First-principles data

CeFe4Al8 (No. 139), (100) surface by r²SCAN -> specific surface energy 1.61 J m⁻²
TiMnFe4 (No. 216) by r²SCAN -> ρ 7.01 g/cm³, formation energy ΔEcp relative to the most competing phases -8 meV atom⁻¹, cohesive energy Ec 4.55 eV/atom, DOS at the Fermi level 0.43 per eV per atom
VFe4Co (P4/mmm), (210) surface by r²SCAN -> vacuum work function 4.21 eV
HfZr4C5 (No. 139), (001) surface by the study of adsorption in HSE06 (starting from r2SCAN's structures) (remark: on one of two sides that nearly tie) -> Ead of H using HSE06 -0.85 eV, E_ads of OH (HSE06) 0.372 eV, HSE06 adsorption energy of H relative to that of OH -1.23 eV
LaRhO3 (No. 62), (100) surface by r²SCAN -> ionisation energy 4.32 eV
NaTaN2 (No. 122) by HSE -> theoretical band gap Eg 3.79 eV
PbMgCdO4 (No. 74) by r²SCAN -> formation energy -1.65 eV/atom
BaRh2Sn2 (No. 139) by GGA-PBEsol -> net magnetic moment μ 0.00 μB per atom